At the r2SCAN level, cubic Ni3BaAs3 (space group Pm-3n) shows a C11 of 102 GPa, a C12 of 87.0 GPa and a C44 of 4.8 GPa.
At the r2SCAN level, hexagonal Sc6SiBi2 (space group P-62m) shows a magnitude of the Sc spin magnetic moment with spin-orbit coupling of 0.36 μB and a total spin moment (SOC included) of 3.90 μB per formula unit.
At the r2SCAN+rVV10 shifted to the HSE06 gap level, Ba2CaBi2 (space group Ibam) shows a computed absorption threshold measured from the band-gap energy of 0.10 eV, an optical absorption edge at 10 μm⁻¹ (direct transitions only) of 2.05 eV, an optical absorption coefficient for vertical transitions at a wavelength of 589 nm of 11 per μm and an ideal solar conversion efficiency of a 0.5 micron thick PV cell without phonon-assisted absorption of 28.9 %.
According to r2SCAN+rVV10, trigonal Sn2Bi2S5 (space group P-3m1) has a Vzz at the Bi nucleus of 0.35 ×10²¹ V/m², a Bi quadrupolar asymmetry parameter ηQ of 0.00, a Bi quadrupolar coupling constant CQ (absolute value) of 3.57 MHz, a highest Bi NQR frequency of 0.595 MHz, a Vzz at the Sn nucleus of -0.172 ×10²¹ V/m² and a Sn quadrupolar asymmetry parameter ηQ of 0.00.
At the r2SCAN level, trigonal Tc2H (space group P-3m1) shows a volume per atom of 10.1 A^3/atom.
At the r2SCAN+rVV10 level, orthorhombic Sn3LiCl7 (space group C222_1) shows an E_hull of 65 meV per atom, a cohesive energy Ec of 3.25 eV atom⁻¹, a crystal density of 3.33 g/cm3 and a spin-orbit-corrected formation energy per atom of -1.310 eV atom⁻¹.
According to r2SCAN, orthorhombic IrRh5Hf2 (space group Pbam) has a Fermi-level DOS projected onto Hf 5d orbitals (per eV per Hf atom) of 0.53, a Fermi-level DOS projected onto Rh 4d orbitals (per eV per Rh atom) of 0.66 and a Fermi-level DOS projected onto Ir 5d orbitals (per eV per Ir atom) of 0.77.
At the r2SCAN+rVV10 level, monoclinic SnSrRb2Br6 (space group P2_1/c) shows a Vzz at the Rb nucleus of -1.61 ×10²¹ V/m², a Rb quadrupolar asymmetry parameter ηQ of 0.27, a Rb quadrupolar coupling constant CQ (absolute value) of 5.19 MHz, a highest Rb NQR frequency of 2.63 MHz, a Vzz at the Sr nucleus of 0.92 ×10²¹ V/m² and a Sr quadrupolar asymmetry parameter ηQ of 0.15.